DFT results

clean (110) surface of tungsten, reaction [C4H3N]H* + HfCp(NMe2)3 → [C4H3N]Hf(C5H5)(NMe2)2* + HNMe2 (HfCp(NMe2)3 = (cyclopentadienyl)tris(dimethylamido)hafnium) at a full inhibitor layer of pyrrole (bound by pyrrole → C4H4N* + ½ H2; 4.7 per nm²), less one molecule per cell,, A = 1.48 nm², P = 10 Pa by transition-state theory on optB88-vdW//r2SCAN+rVV10 (remark: not checked against measurements; from a constrained structure, not a true saddle; with estimated vibrations) -> base-10 logarithm of the per-site net rate in s⁻¹ at 150 °C, assuming no competing reactions -0.5, base-10 logarithm of the per-site net rate in s⁻¹ at 250 °C, assuming no competing reactions -1.7, base-10 logarithm of the per-site net rate in s⁻¹ at 350 °C, assuming no competing reactions -2.5
amorphous HfO₂ with 6.7×10¹⁴ OH/cm², reaction O-[C5H13O2Si]* + MoO2Cl2 → O-MoOCl2(O[C5H13O2Si])* at a full inhibitor layer of trimethoxy(propyl)silane (bound by Si(nPr)(OMe)3 + H* → SiC5H13O2* + CH4O; 2.5 per nm²), A = 1.19 nm², P = 10 Pa by transition-state theory on HSE06-D3(BJ)//r2SCAN+rVV10 (remark: not checked against measurements; an unconfirmed saddle; one patch of a glass that a learned potential made; the product can fall back, so it assumes a further step that takes 1 s; with estimated vibrations) -> base-10 logarithm of the per-site net rate in s⁻¹ at 250 °C, assuming no competing reactions -10.6, base-10 logarithm of the per-site net rate in s⁻¹ at 400 °C, assuming no competing reactions -11.3, base-10 logarithm of the per-site net rate in s⁻¹ at 550 °C, assuming no competing reactions -11.7
amorphous SiO₂ with 4.1×10¹⁴ OH/cm², reaction O-H* + MoO2Br2 → O-MoO2Br* + HBr at a full inhibitor layer of acetic acid (bound by AcOH + OH* → C2H3O2* + H2O; 3.4 per nm²), less one molecule per cell,, A = 1.45 nm², P = 10 Pa by transition-state theory on r2SCAN+rVV10 (remark: not checked against measurements; one patch of a glass that a learned potential made; the slab has a lower form; with estimated vibrations) -> base-10 logarithm of the per-site net rate in s⁻¹ at 250 °C, assuming no competing reactions -1.0, base-10 logarithm of the per-site net rate in s⁻¹ at 400 °C, assuming no competing reactions -0.9, base-10 logarithm of the per-site net rate in s⁻¹ at 550 °C, assuming no competing reactions -0.9
clean (110) surface of molybdenum, reaction SiMe3Cl → SiMe3* + Cl* (SiMe3Cl = chlorotrimethylsilane), A = 1.12 nm², P = 10 Pa by transition-state theory on optB88-vdW//r2SCAN+rVV10 (remark: r2SCAN+rVV10 missed its lab check on sticking probabilities) -> base-10 logarithm of the per-site net rate in s⁻¹ at 150 °C, assuming no competing reactions 3.8, base-10 logarithm of the per-site net rate in s⁻¹ at 250 °C, assuming no competing reactions 3.2, base-10 logarithm of the per-site net rate in s⁻¹ at 350 °C, assuming no competing reactions 2.8, base-10 logarithm of the per-site net rate in s⁻¹ at 450 °C, assuming no competing reactions 1.8
a-Si₃N₄ slab terminated by NH₂ (4.3 nm⁻²) and NH (4.3 nm⁻²), reaction [C11H19O2]* + MoO2Cl2 → Cl* + [C11H19O2]MoO2Cl at a full inhibitor layer of 2,2,6,6-tetramethyl-3,5-heptanedione (enol) (bound by Hthd + NH2* → C11H19O2* + NH3; 1.7 per nm²), less one molecule per cell,, A = 1.16 nm², P = 10 Pa by transition-state theory on rev-vdW-DF2//r2SCAN+rVV10 (remark: not checked against measurements; its edge-sharing tetrahedra may be unusually reactive; one patch of a glass that a learned potential made; the reference layer relaxed to a lower form; the slab has a lower form; with estimated vibrations) -> base-10 logarithm of the per-site net rate in s⁻¹ at 250 °C, assuming no competing reactions -17.5, base-10 logarithm of the per-site net rate in s⁻¹ at 400 °C, assuming no competing reactions -13.7, base-10 logarithm of the per-site net rate in s⁻¹ at 550 °C, assuming no competing reactions -11.2
bare TiN(100) surface, reaction RuCp2 → C10H9Ru* + H* (by C-H scission, on the surface's metal atoms; RuCp2 = bis(cyclopentadienyl)ruthenium) at a full inhibitor layer of aniline (bound by aniline → C6H6N* + ½ H2; 4.5 per nm²), less one molecule per cell,, A = 1.78 nm², P = 10 Pa by transition-state theory on rev-vdW-DF2//r2SCAN+rVV10 (remark: not checked against measurements; an unconfirmed saddle; assumes that the H is carried off; other bonds change too; with estimated vibrations) -> base-10 logarithm of the per-site net rate in s⁻¹ at 150 °C, assuming no competing reactions -0.1, base-10 logarithm of the per-site net rate in s⁻¹ at 250 °C, assuming no competing reactions 0.3, base-10 logarithm of the per-site net rate in s⁻¹ at 350 °C, assuming no competing reactions 0.4
clean (0001) surface of ruthenium, reaction [CHO2]* + HfCl4 → Cl* + [CHO2]HfCl3* at a full inhibitor layer of HCOOH (bound by HCOOH → CHO2* + ½ H2; 7.6 per nm²), less one molecule per cell,, A = 1.57 nm², P = 10 Pa by transition-state theory on r2SCAN+rVV10 (remark: not checked against measurements; the product can fall back, so it assumes a further step that takes 1 s; with estimated vibrations) -> base-10 logarithm of the per-site net rate in s⁻¹ at 150 °C, assuming no competing reactions -3.4, base-10 logarithm of the per-site net rate in s⁻¹ at 250 °C, assuming no competing reactions -2.8, base-10 logarithm of the per-site net rate in s⁻¹ at 350 °C, assuming no competing reactions -2.3
clean (111) surface of copper, reaction IiPr → C9H15N2* + H* (by C-H scission; IiPr = 1,3-diisopropylimidazol-2-ylidene), A = 1.48 nm², P = 10 Pa by transition-state theory on optB88-vdW//r2SCAN+rVV10 (remark: r2SCAN+rVV10 missed its lab check on sticking probabilities; assumes that the H is carried off) -> base-10 logarithm of the per-site net rate in s⁻¹ at 150 °C, assuming no competing reactions -4.2, base-10 logarithm of the per-site net rate in s⁻¹ at 250 °C, assuming no competing reactions -1.0, base-10 logarithm of the per-site net rate in s⁻¹ at 350 °C, assuming no competing reactions 1.2, base-10 logarithm of the per-site net rate in s⁻¹ at 450 °C, assuming no competing reactions 2.6
amorphous Al₂O₃ with 7.2×10¹⁴ OH/cm², reaction EtI → I* + C2H5* (EtI = iodoethane), A = 1.11 nm², P = 10 Pa by transition-state theory on ωB97M-V//r2SCAN+rVV10 (remark: r2SCAN+rVV10 missed its lab check on sticking probabilities; one patch of a glass that a learned potential made; other bonds change too; the product can fall back, so it assumes a further step that takes 1 s; the slab has a lower form; with estimated vibrations) -> base-10 logarithm of the per-site net rate in s⁻¹ at 150 °C, assuming no competing reactions -10.6, base-10 logarithm of the per-site net rate in s⁻¹ at 250 °C, assuming no competing reactions -9.9, base-10 logarithm of the per-site net rate in s⁻¹ at 350 °C, assuming no competing reactions -10.5, base-10 logarithm of the per-site net rate in s⁻¹ at 450 °C, assuming no competing reactions -10.9